DFT results

MACE-MPA-0 (machine-learned potential) gives tetragonal GaHg2AuTe4 [I-4] an enthalpy of formation of -0.23 eV atom⁻¹.
rVV10 predicts that BaSrTl4S4 [P2/m] has an enthalpy of formation of -1.19 eV atom⁻¹.
DFT-r2SCAN predicts that monoclinic Zr5Al15La3O37 [Cc] (remark: doubtful: the cell isn't fully relaxed) has an enthalpy of formation of -3.33 eV atom⁻¹.
SOGGA predicts that Hf2CoPd3Ge3 [Amm2] (remark: doubtful: it includes the strain energy of another functional's geometry) has an enthalpy of formation of -0.64 eV atom⁻¹.
DFT-r2SCAN predicts that orthorhombic CuPt2Si [Fmmm] has an enthalpy of formation of -0.43 eV atom⁻¹.
MACE-MPA-0 (machine-learned potential) predicts that monoclinic CdAg2GeO3Se [Cm] has an enthalpy of formation of -0.82 eV atom⁻¹.
DFT-PBEsol gives orthorhombic Ga2Ba3Ge2 [Immm] an enthalpy of formation of -0.59 eV atom⁻¹.
DFT-r2SCAN predicts that monoclinic Cd3Au2Ca2 [C2/m] has an enthalpy of formation of -0.56 eV atom⁻¹.
TPSS gives trigonal RhSrO6Br [P312] (remark: doubtful: it includes the strain energy of another functional's geometry) an enthalpy of formation of -0.76 eV atom⁻¹.
DFT-PBEsol gives monoclinic Al4GaInSb2As4 [C2/m] an enthalpy of formation of -0.08 eV atom⁻¹.
SCAN+rVV10 gives Ti4NbN5 [I4/mmm] (remark: doubtful: it includes the strain energy of another functional's geometry) an enthalpy of formation of -1.87 eV atom⁻¹.
rVV10 predicts that monoclinic C2H4N4 [Cc] has an enthalpy of formation of 0.02 eV atom⁻¹.
vdW-DF gives Ti5Ir [P4/mmm] (remark: doubtful: it includes the strain energy of another functional's geometry) an enthalpy of formation of -0.32 eV atom⁻¹.
DFT-r2SCAN gives triclinic Pb2Na2KCl8 [P-1] an enthalpy of formation of -1.55 eV atom⁻¹.
RPA@r²SCAN gives monoclinic TaHfS2Se2 [C2/m] an enthalpy of formation of -1.30 eV atom⁻¹.
PET-MAD-S 1.6 (machine-learned potential) gives orthorhombic ordered In0.2Ga0.8P0.4Sb0.6 [Imm2] an enthalpy of formation of -0.26 eV atom⁻¹.
DFT-HSE06 gives rhombohedral Zn2ScSbO6 [R3] (remark: doubtful: it includes the strain energy of another functional's geometry) an enthalpy of formation of -2.09 eV atom⁻¹.
BLYP gives orthorhombic Al5Ni6Si [Cmmm] (remark: doubtful: it includes the strain energy of another functional's geometry) an enthalpy of formation of -0.54 eV atom⁻¹.
DFT-PBEsol gives monoclinic Bi2S3O10 [C2/c] an enthalpy of formation of -1.39 eV atom⁻¹.
rev-vdW-DF2 predicts that trigonal Pb5MgSe2Te4 [P3m1] (remark: doubtful: it includes the strain energy of another functional's geometry) has an enthalpy of formation of -0.37 eV atom⁻¹.
rev-vdW-DF2 predicts that hexagonal AsCl5 [P6_3/mmc] has an enthalpy of formation of -0.57 eV atom⁻¹.
DFT-r2SCAN gives InGa2BP4 [P-4m2] an enthalpy of formation of -0.25 eV atom⁻¹.
DFT-PBEsol predicts that cubic SrBaKO6At [F-43m] has an enthalpy of formation of -1.67 eV atom⁻¹.
mBEEF predicts that trigonal MoHf4Si3C8 [P3m1] has an enthalpy of formation of -0.06 eV atom⁻¹.